## Mn5O8 in R-3
hybrid DFT (HSE06) results
net spin moment: 0.2 Bohr magnetons per atom

## Be1 Cd2 O3 in P6_3/mcm
DFT (r2SCAN) results
net spin moment: 0.0 Bohr magnetons per atom

## Ag3 Al1 P2 in P6_3/mmc
r²SCAN+rVV10 results
net spin moment: 0.0 Bohr magnetons per atom

## B10 N4 Zr9 in P-6m2
DFT (r2SCAN) results
net spin moment: 0.0 Bohr magnetons per atom

## Fe1 O6 Se2 Sn1 in P6_3/mmc
r²SCAN+U+rVV10 results
net spin moment: 0.0 Bohr magnetons per atom

## N4 Si1 W1 Zn1 in R-3
DFT (r2SCAN) results
net spin moment: 0.0 Bohr magnetons per atom

## γ-LiV2O5
r²SCAN+U results
net spin moment: 0.0 Bohr magnetons per atom

## Mn2O3 (manganese(III) oxide) in Fdd2
r²SCAN+U results
net spin moment: 1.6 Bohr magnetons per atom